Computed values

formula  symmetry  system  theory  remark  result
amorphous oxide with a metal composition of In:Ga:Zn = 2:3:1  -  In atom (with a share of the trapped electrons; neighbours O at 2.31, 2.39, 2.41 and 2.45 Å; nearest metal Ga at 3.32 Å; 2.78 Å from the defect) at interstitial H (charge -1; as a hydroxyl; nearest metals Zn at 2.4 Å, Ga at 2.6 Å, In at 2.7 Å, In at 2.8 Å and Ga at 3.0 Å)  r²SCAN  such values missed their lab check, which had only other elements; a learned potential made the glass; it may ionize in a larger cell; metals trap two of the electrons, and in HSE06 such forms are almost never as stable as charge +1  ¹¹⁵In NMR quadrupolar coupling parameter C_Q 143 MHz; electric field gradient asymmetry parameter 0.58
gas-phase reaction Si(OMe)3(OAc) → Si(OMe)3 + OAc  -  -  a collision-limit estimate on CCSD(T)//PBE0-D3(BJ)  not checked against measurements; the program warned about an electronic state  log10(k∞,max/s⁻¹) at 200 °C -39.3; log10(k∞,max/s⁻¹) at 300 °C -29.1; log10(k∞,max/s⁻¹) at 400 °C -21.8
Ge(100)-(2×1) with 0.5 ML SH and 0.5 ML H (one of each on every dimer, SH all on one side of the row)  -  band of the S-H stretch of weakly hydrogen-bonded SH bonded to Ge (the higher in wavenumber of 2 such; one mode per cell) at the reacting site after the step S-H* + Hf(NMe2)4 → S-Hf(NMe2)3* + HNMe2, 1.3 nm² cell  rev-vdW-DF2  the product may have lower forms  average bond length for the stretching mode 1.362 Å
a-InZnO (In:Zn = 1:2)  -  O atom (bonded to 2 In and 1 Zn; to 2 In and 2 Zn without the defect; 2.84 Å from the defect) at an O vacancy holding one H (charge -1; as H on metal; the missing O was bonded to 3 Zn; nearest metals Zn at 1.7 Å, Zn at 1.7 Å, Zn at 2.8 Å, Zn at 3.1 Å and In at 3.1 Å)  r²SCAN  not checked against measurements; a learned potential made the glass; it may ionize in a larger cell; metals trap two of the electrons, and in HSE06 such forms are almost never as stable as charge +1; includes a lasting rearrangement of the glass; without the cell's charged background, about 0.2 eV higher per unit of positive charge; with the core hole its sign may differ  O 1s XPS binding energy shift (initial-state approximation) referenced to the mean of all O sites in the defect-free film -0.48 eV; O 1s binding energy shift without final-state effects, relative to the same atom in the absence of the defect -0.55 eV
orthorhombic SiTi  Pnma  Ti-site Au (AuTi), rich limits set by the pure elements or spontaneous vacancies, ignoring other compounds  optB86b-vdW on r2SCAN geometries  not checked against measurements  defect formation energy of dissolved Au, Ti-rich chemical potentials, bulk Au reference 3.23 eV; defect formation energy of dissolved Au, Si-rich chemical potentials, bulk Au reference 1.68 eV
amorphous In-Ga-Zn oxide (In:Ga:Zn = 1:4:1)  -  O atom (bonded to 3 Ga; 3.72 Å from the defect) at interstitial H (charge -1; as a hydroxyl; nearest metals Zn at 2.3 Å, Ga at 2.3 Å, In at 2.5 Å, Ga at 2.8 Å and Ga at 3.0 Å)  HSE06 on r2SCAN geometries  such values missed their lab check; a learned potential made the glass; metals trap two of the electrons, and in HSE06 such forms are almost never as stable as charge +1  electric quadrupole coupling constant C_Q of the O-17 nucleus 4.35 MHz
Hf0.5Zr0.5O2:(Mg,Nb) in the polar Pca2₁ phase, on 6.25% and 12.5% of cation sites respectively  -  stress-free, one quasi-random Hf13Zr13Nb4Mg2O64 cell  HSE06  not checked against measurements  mean optical dielectric constant 4.63
bilayer of WSiGeN4 (N-Si-N-W-N-Ge-N from the bottom) on WSiGeN4 (N-Ge-N-W-N-Si-N from the bottom) in AbBcBbA CbBaBbC stacking  -  sites lettered from the bottom, anions in capitals  LDA  not checked against measurements  E_VBM − E_vac (top side) -5.653 eV; conduction-band minimum (CBM) measured from the upper-surface vacuum level -4.032 eV
hydroxylated monoclinic HfO2(-111), with 2.3 terminal OH, 2.3 bridging OH and 2.3 H2O per nm²  -  recoil ejection of Hf from the surface, kick along the outward normal to the Hf atom, which has 6 Hf-O bonds to the surface and lies 2.31 Å below the highest atom, 1.31 nm² cell at 0 K  PBEsol on r2SCAN geometries  not checked against measurements  energy cost of removing a neutral hafnium atom with all atomic positions fixed 24.89 eV
cubic C  Fd-3m  defect pair of a substitutional Al dopant and a H interstitial (Al(C)–H(i)), net spin 0 μB at charge 0 and 1 μB at charge -1  DD-r2SCAN  the pair isn't bound at some charges; one vibration describes it poorly; the carrier changes its orbital on the way; from an extrapolated curve; such barriers missed their lab check, and real ones can be far lower  height of the crossing point above the initial-state minimum in the configuration coordinate diagram, electron capture at q = 0 1.19 eV; E_b (Marcus), electron capture, q = 0 0.14 eV
single Sb adatom on clean tetragonal W2N(001) (β-Mo2N structure)  -  -  transition-state theory on rev-vdW-DF2  the same calculation in r2SCAN+rVV10 missed its lab check on barriers; the surface is metastable, as it has a lower form  single-path hopping rate in the most favorable direction at 25 °C 2.3e-17 s⁻¹; single-path hopping rate in the most favorable direction at 100 °C 1.7e-11 s⁻¹; single-path hopping rate in the most favorable direction at 250 °C 8.7e-05 s⁻¹; single-path hopping rate in the most favorable direction at 400 °C 0.46 s⁻¹
4H-SiC  P63mc  Al on C's site, 4H polytype, hexagonal (h) C site, charge +4, 1 unpaired electron, Al relaxed off the site, like an interstitial beside a vacancy, no free-carrier scattering, 1e20 defects/cm³  HSE06 (partly with r2SCAN force constants) + T-matrix and Boltzmann transport  the same calculation in r2SCAN missed its lab check on dopants that give free carriers; the defect's scattering is probably a little low; leaves out scattering by the defect's spin or reorientation; rough, as its electronic state depends on the k-points  average inverse relaxation time for phonon-defect scattering at 2 THz 2.7 ns⁻¹; average inverse relaxation time for phonon-defect scattering at 3 THz 24 ns⁻¹; average inverse relaxation time for phonon-defect scattering at 4 THz 180 ns⁻¹; average inverse relaxation time for phonon-defect scattering at 6 THz 260 ns⁻¹; average inverse relaxation time for phonon-defect scattering at 8 THz 210 ns⁻¹; average inverse relaxation time for phonon-defect scattering at 12 THz 210 ns⁻¹
amorphous In-Zn oxide (In:Zn = 1:1)  -  Zn atom (bonded to 4 O; 2.60 Å from the defect) at an O vacancy with one H 4.2 Å away (charge +1; as H on metal; the missing O was bonded to 3 In and 1 Zn; the metals nearest to the vacant site are In at 2.0 Å, In at 2.3 Å, In at 2.5 Å, Zn at 2.6 Å and Zn at 2.6 Å)  HSE06 on r2SCAN geometries  such values missed their lab check; a learned potential made the glass; the sign means little, as η is near 1  ⁶⁷Zn quadrupolar coupling constant C_Q -18.9 MHz
alpha-Al2O3  R-3c  Al-site Na (NaAl), charge 0, spin 1, about C1 symmetry, nucleus: O with 4 Al at 1.84 to 2.05 Å, 2.77 Å from the atom with the most spin  PBEsol on HSE06 geometries  -  isotropic ¹⁷O hyperfine constant A_iso -1.21 MHz; A_dip(¹⁷O) (A∥ = A_iso + 2A_dip) -2.25 MHz; e²qQ/h for ¹⁷O 1.48 MHz; local spin population from Voronoi analysis 0.030 electrons
monoclinic O2Zr  -  Zr-site Be (BeZr), charge -1, spin 1/2, about C1 symmetry, nucleus: Be with 3 O at 1.53 to 1.57 Å and 1 Zr at 2.61 Å, part of the defect, 3.27 Å from the atom with the most spin  PBEsol on HSE06 geometries  this charge is never the stable one  isotropic hyperfine coupling constant for ⁹Be 0.07 MHz; axial component b of the beryllium-9 hyperfine tensor (A∥ = A_iso + 2b) -0.21 MHz; beryllium-9 nuclear quadrupole coupling constant (NQCC) 1.95 MHz; local spin population from Voronoi analysis 0.000 electrons
reaction ZrCpCl3* + SiCl3* → ZrCpCl2* + SiCl4* on Si-terminated ZrSi2(021) (axes c < a < b)  -  -  r2SCAN+rVV10//rev-vdW-DF2  this method puts whole depositions too far uphill  reaction energy for separately adsorbed reactants and products 0.63 eV